| Compound | Symmetry | Case | Method | Formation energy with Fermi level in mid gap [eV] |
|---|---|---|---|---|
| As₄GeNa₈ | Fd-3m, No. 227 | Mg substitutional on Na (Mg_Na), 16c position, (x, y, z) = (0, 0, 0), growth chemical potentials minimizing the defect's E_form | r2SCAN with HSE06 band edges | 0.47 |